DFT results

Cs1 F7 Sc2 [Cmmm] was studied in DD-r²SCANH, where its computed maximum gap around the Fermi energy equals 11.11 eV and its computed E_LUMO − E_HOMO equals 11.11 eV. The (100) surface of S1 Se1 Te1 Zn3 [Imm2] (film 4.0 angstroms in thickness) was studied in HSEsol (remark: doubtful: it includes the strain energy of another functional's geometry), where its surface energy γ equals 0.32 J m-2. A neutral aluminum interstitial (Alᵢ) in Ag1 Al3 Ge2 La3 [P31m] (27 atoms/cell) was studied in hybrid DFT (HSE06), where its density of electronic states g(E) within roughly 0.4 eV on either side of the Fermi level equals 0.378 states/eV per atom. Within DFT (r2SCAN), a neutral platinum-on-palladium antisite (PtPd) in As1 Mn1 Pd1 Pt4 [P4/mmm] (28 atoms/cell) is found to have an average nearest-neighbor outward relaxation at the defect site of 0.001 Å and a largest displacement of a host atom of 0.012 Å. Within r²SCAN+rVV10, the (010) surface of Mn1 Na1 O4 Rb2 [P2₁/m] (film 5.9 angstroms in thickness) is found to have a total magnetic moment per atom of 0.25 μB per atom. A neutral germanium vacancy defect (VGe) (site 1 of 7) in Ge1 Sn1 [R3m] (42-atom supercell, Sn-rich conditions) was studied in DFT (r2SCAN), where its formation energy E_f equals 2.23 eV. Within hybrid DFT (HSE06), Be1 Cd3 Se3 Te1 [R3m] is found to have a volume per atom of 26.9 Å^3/atom. The (100) surface of LaPdGe2Si [I4mm] (8.9 Å film) was studied in DFT (r2SCAN), where its workfunction equals 3.76 eV. Within r²SCAN+SOC, a neutral C interstitial in AlSnS2 [R-3m] (28-atom cell, from the pure elements) (remark: doubtful: it includes the strain energy of another functional's geometry) is found to have a formation energy E_f of 2.84 eV. Within DFT (r2SCAN), Ir1 O8 W3 [Immm] is found to have a volume per atom of 11.2 Å^3/atom. Within DFT (r2SCAN), SrPt4Sb6 [C2/c] is found to have a volume per atom of 24.5 Å^3/atom. Tungsten incorporated on the vanadium sublattice (W_V) (site 4 of 4) in Rh1 V15 [Pm3̄m] (1/30 substitution) was studied in SOGGA (remark: doubtful: it includes the strain energy of another functional's geometry), where its energy of substitution equals -0.03 eV. Ge1 O4 Sn2 Zn1 [Pm] was studied in SCAN+rVV10, where its formation energy equals -1.30 eV per atom. Bi4 Se1 Te5 [C2/m] was studied in DFT-PBEsol, where its wavenumber of the lowest-lying optical phonon at the Brillouin zone centre (negative if imaginary) equals -49.13 cm^-1. Within v2-sregTM, the (101) surface of Cd1 Zr1 [P4/nmm] (film 8.7 angstroms in thickness) is found to have a workfunction of 3.73 eV. Within DFT-PBEsol, Ca4YSe5 [I4/m] is found to have a density of electronic states g(E) within roughly 0.2 eV on either side of the Fermi level of 0.232 states/eV per atom, a VRH shear modulus G of 38.18 GPa, a modulus of elasticity (Hill average) of 94.09 GPa, a single-crystal elastic constant C11 of 126.9 GPa, a single-crystal elastic constant C12 of 29.77 GPa and a single-crystal elastic constant C13 of 17.84 GPa.